Computed values

- Hf4Zn5Mg3O16 (P2, no. 3): revTPSS calculated band gap 3.05 eV
- SrSiB2O6 (R-3, no. 148): r2SCAN+rVV10 calculated band gap 6.34 eV
- Rb2B3C22 (Cmmm, no. 65): DFT-r2SCAN calculated band gap 0.00 eV
- Eu4La5Ca2K (P-3m1, no. 164): r2SCAN+rVV10 calculated band gap 0.00 eV